[DFT-r2SCAN] Ag1 Cu2 P1 S4 in Pmn2_1, titanium dopant on a phosphorus site, 1 in every 4 substituted: unit-cell edge length a = 7.602 Å, lattice constant b = 6.338 Å, lattice parameter c = 6.243 Å, average distance from the dopant site to its 4 nearest neighbors = 2.271 Å, volumetric strain based on volume per atom = 1.835 %
[DFT-r2SCAN] Mg2YPt9 in P4/mmm: unit-cell edge length a = 4.000 Å, lattice parameter c = 11.89 Å
[DFT-r2SCAN] Bi2 Fe4 O9 in Pbam, magnesium dopant on a bismuth site, 1 in every 4 substituted (remark: not the ground state): unit-cell edge length a = 8.084 Å, lattice constant b = 8.242 Å, lattice parameter c = 6.070 Å, average distance from the dopant site to its 4 nearest neighbors = 2.007 Å, volumetric strain based on volume per atom = -1.731 %
[DFT-r2SCAN] Mo8 Nb3 W5 in Cmmm: unit-cell edge length a = 3.178 Å, lattice constant b = 4.504 Å, lattice parameter c = 36.00 Å
[r2SCAN+D3(BJ)] 1T-TiTe2 in P-3m1, Nb substituting for Ti, 1 in 9: unit-cell edge length a = 3.765 Å, lattice parameter c = 6.597 Å, average distance from the dopant site to its 6 nearest neighbors = 2.796 Å, volumetric strain based on volume per atom = -0.094 %
[r2SCAN+D3(BJ)] Pt1 S4 Ti1 in P-3m1, rhodium dopant on a platinum site, 1 in every 6 substituted: unit-cell edge length a = 3.483 Å, lattice parameter c = 21.37 Å, average distance from the dopant site to its 6 nearest neighbors = 2.353 Å, volumetric strain based on volume per atom = -2.279 %
[DFT-r2SCAN] β-WP2, sulfur dopant on a phosphorus site (4-fold site), 1 in every 24 substituted: unit-cell edge length a = 3.185 Å, lattice constant b = 11.17 Å, lattice parameter c = 4.985 Å, mean nearest-neighbor distance dNN of the dopant site = 2.156 Å, volumetric strain based on volume per atom = -0.003 %
[DFT-HSE06] Cs1 H1 O1 in Pnma, rubidium dopant on a cesium site, 1 in every 16 substituted: unit-cell edge length a = 4.498 Å, lattice constant b = 4.387 Å, lattice parameter c = 11.69 Å, average distance from the dopant site to its 11 nearest neighbors = 3.137 Å, volumetric strain based on volume per atom = -0.842 %
[DFT-r2SCAN] Fe3Ge in Pm-3m, Li substituting for Ge, 1 in 8: unit-cell edge length a = 3.649 Å, average distance from the dopant site to its 12 nearest neighbors = 2.565 Å, volumetric strain based on volume per atom = -1.385 %
[r2SCAN+D3(BJ)] S3 Se1 V1 W1 in P3m1: unit-cell edge length a = 3.203 Å, lattice parameter c = 24.73 Å
[DFT-r2SCAN] Ni1 Rh8 in I4/mmm: unit-cell edge length a = 8.001 Å, lattice parameter c = 3.772 Å, calculated density = 12.13 g/cm^3, average distance from each atom to its closest neighbor = 2.657 Å, shortest interatomic distance d_min = 2.652 Å
[DFT-HSE06] Ba2 La1 O6 Ru1 in R-3, sulfur dopant on an oxygen site, 1 in every 18 substituted (remark: not the ground state): unit-cell edge length a = 6.066 Å, lattice parameter c = 14.93 Å, mean nearest-neighbor distance dNN of the dopant site = 2.345 Å, volumetric strain based on volume per atom = 3.513 %
[DFT-r2SCAN] Zr4N in Pm-3m, S substituting for N, 1 in 8: unit-cell edge length a = 4.603 Å, average distance from the dopant site to its 6 nearest neighbors = 2.468 Å, volumetric strain based on volume per atom = 2.607 %
[DFT-r2SCAN] bromargyrite (AgBr), chlorine dopant on a bromine site, 1 in every 16 substituted: unit-cell edge length a = 5.770 Å, average distance from the dopant site to its 6 nearest neighbors = 2.826 Å, volumetric strain based on volume per atom = -0.747 %
[DFT-r2SCAN] Ca2 Ir1 La2 in P2/m: unit-cell edge length a = 5.610 Å, lattice constant b = 5.610 Å, lattice parameter c = 5.885 Å
[DFT-r2SCAN] B1 Ir6 Ti2 in Fm-3m, vanadium dopant on a titanium site, 1 in every 8 substituted: unit-cell edge length a = 7.891 Å, average distance from the dopant site to its 12 nearest neighbors = 2.768 Å, volumetric strain based on volume per atom = -0.280 %
[DFT-r2SCAN] N1 Nb3 Si1 in Cmcm: unit-cell edge length a = 3.316 Å, lattice constant b = 10.40 Å, lattice parameter c = 8.175 Å
[DFT-r2SCAN] Al2 Cd1 S3 Se1 in P1, phosphorus dopant on a selenium site, 1 in every 5 substituted: unit-cell edge length a = 5.626 Å, lattice constant b = 5.683 Å, lattice parameter c = 6.445 Å, average distance from the dopant site to its 3 nearest neighbors = 2.399 Å, volumetric strain based on volume per atom = 0.173 %
[DFT-PBEsol] Hg1 Se4 Te1 Zn4 in Cm: unit-cell edge length a = 7.086 Å, lattice constant b = 4.094 Å, lattice parameter c = 17.15 Å, calculated density = 6.104 g/cm^3, average distance from each atom to its closest neighbor = 2.485 Å, average distance between Se and its 4 nearest neighbours = 2.482 Å
[DFT-r2SCAN] AgCd2GaS2Se2 in Cm, Bi substituting for Se (next to 3 Cd and 1 Ga), 1 in 8: unit-cell edge length a = 15.38 Å, lattice constant b = 4.067 Å, lattice parameter c = 7.303 Å, average distance from the dopant site to its 4 nearest neighbors = 2.795 Å, volumetric strain based on volume per atom = 1.858 %
[DFT-PBEsol] Al1 Co1 Ti1 V1, slab cut parallel to the (110) plane, ~8 Å thick: unit-cell edge length a = 4.217 Å, lattice constant b = 5.964 Å, average distance from each atom to its closest neighbor = 2.454 Å, z_max − z_min of the atomic positions = 6.552 Å
[r2SCAN+D3(BJ)] Bi5SbS4Te5 in P3m1, P substituting for S (site 2 of 4), 25% P: unit-cell edge length a = 4.183 Å, lattice parameter c = 29.28 Å, average distance from the dopant site to its 3 nearest neighbors = 2.755 Å, volumetric strain based on volume per atom = -2.681 %
[DFT-r2SCAN] Hf2NbCN2 in I4mm, Ti substituting for Hf (next to 4 C and 2 N), 1 in 10: unit-cell edge length a = 3.181 Å, lattice parameter c = 13.59 Å, average distance from the dopant site to its 6 nearest neighbors = 2.234 Å, volumetric strain based on volume per atom = -1.161 %
[r2SCAN+D3(BJ)] Mo1 S7 Se3 W4 in Cm: unit-cell edge length a = 27.29 Å, lattice constant b = 3.209 Å, lattice parameter c = 6.596 Å, calculated density = 7.596 g/cm^3, average distance from each atom to its closest neighbor = 2.425 Å, angle between the a and c axes of the conventional cell = 101.9 deg